InGaZnO<sub>4</sub> in the amorphous state, O atom (neighbours Zn at 1.90 Å (which has 3 O), In at 2.08 Å (5 O), In at 2.12 Å (6 O); 2.55 Å from the defect) at interstitial H (charge 0; as H on metal; nearest metals Zn at 1.7 Å, Zn at 2.0 Å, Ga at 2.7 Å, Zn at 2.9 Å and In at 3.2 Å)
functional: LAK on r2SCAN geometries
remark: a learned potential made the glass; this form is never the stable one in HSE06
isotropic ¹⁷O hyperfine constant a<sub>iso</sub>: -27.5 MHz
principal ¹⁷O HFCC (smallest in magnitude): -9.2 MHz
intermediate-magnitude ¹⁷O A-tensor principal component: -9.3 MHz
principal ¹⁷O hyperfine coupling constant of largest magnitude: -64.0 MHz